With HSEsol, we obtain for a (11-20)-oriented trigonal Pd₂AuCuSn₄ surface in P-3m1, no. 164 (10.3 Å thin film) a work function of 4.65 eV.
Calculations on tetragonal ordered IrGa₀.₂Al₀.₈ in P4/mmm, no. 123 with DFT-LDA yield a density of states within about 0.4 eV of the Fermi level of 0.394 states/eV per atom.
Calculations on the (101) surface of Ta4GeSi in P4/mcc (3.9 Å film) with r2SCAN meta-GGA yield a surface energy of 2.35 J/m2.
With PET-MAD-S 1.6 (machine-learned potential), we obtain for a (010)-oriented monoclinic Pd₄Cu₃In₂ surface in C2/m, no. 12 (6.0 Å thin film) a surface energy of 1.39 J/m2.
Calculations on monoclinic Na₂In₂SiS₆ in Cc, no. 9 with HSE06 hybrid DFT yield a calculated widest gap near the Fermi level of 3.486 eV and a calculated gap between filled and empty levels of 3.486 eV. Measurements on it find a band gap of 3.27 eV (monoclinic).
With DFT (PBEsol), we obtain for a (100)-oriented tetragonal HfRuPdGa surface in I-4m2, no. 119 (8.4 Å thin film) a surface energy of 2.12 J/m2.
Calculations on the (0001) surface of Ir2Rh in P-3m1 (6.6 Å film) with vdW-DF yield a density of states within about 0.2 eV of the Fermi level of 1.601 states/eV per atom.
Calculations on rhombohedral Mg₂Pd₃Sn₂ in R3m, no. 160 with HSE06 hybrid DFT yield a density of states within about 0.4 eV of the Fermi level of 0.320 states/eV per atom.
Calculations on a neutral vacant O site (5-fold site) in monoclinic Ba₂YZrO₆ in C2/m, no. 12 (30-atom host supercell, chemical potentials taken from the elemental phases) with DFT (PBEsol) yield a formation energy of -0.03 eV.
With DFT (PBEsol), we obtain for the (10-10) surface of Nb2CrFe3 in P63/mmc (12.5 Å film) a mean distance to the nearest neighbour of 2.452 Å, a distance between the film's outermost nuclei of 11.05 Å and a shortest distance between two atoms of 2.278 Å.
With r2SCAN meta-GGA, we obtain for a neutral vacant Ba site (next to 3 Se and 4 Te) in orthorhombic BaTeSe in Imm2, no. 44 (cell size N_atoms = 36) a density of states within about 0.4 eV of the Fermi level of 0.244 states/eV per atom.
Calculations on trigonal Hf₂S in P-3m1, no. 164 with r2SCAN meta-GGA yield a density of states within about 0.4 eV of the Fermi level of 0.293 states/eV per atom.
With r2SCAN meta-GGA, we obtain for a neutral In vacancy (site 1 of 3) in In3Al5P6Sb2 in Cm (48-atom cell) a mean outward shift of the defect site's first shell of neighbours of -0.239 Å and a largest shift of a host atom of 0.315 Å.
With optPBE-vdW, we obtain for a (110)-oriented tetragonal MnCo₄Al₅ surface in P4/mmm, no. 123 (8.0 Å thin film) a density of states within about 0.2 eV of the Fermi level of 0.660 states/eV per atom, a spin polarisation near the Fermi level of -4.27 % and a largest spin moment on one atom of 2.745 μB.
With r2SCAN meta-GGA, we obtain for W incorporated on the Hg sublattice in stannite Cu₂HgSiTe₄ in I-42m, no. 121 (1 out of 4) (remark: doubtful: the moment doesn't fit the electron count, so bands are partly filled on this k-mesh) a net spin moment of the cell of 1.852 μB and a largest spin moment on one atom of 1.087 μB.
Calculations on orthorhombic AlOCl in Pca2₁, no. 29 with DFT-LDA (remark: doubtful: it includes the strain energy of another functional's geometry) yield a formation energy of -2.59 eV/atom. As measured, AlOCl (orthorhombic) has a formation enthalpy of -793.3 kJ/mol (298 K).